Simulation summary

At the r2SCAN+D3(BJ) level, C4H8N2O3 in P21 (1 GPa) shows a calculated E_g (direct) of 4.890 eV.
According to HSE06+D3, C2H4N2O2 in P21/c (1.5 GPa) has a calculated E_g (direct) of 4.861 eV and a m_h* (harmonic average over directions) of 2.375 m_e.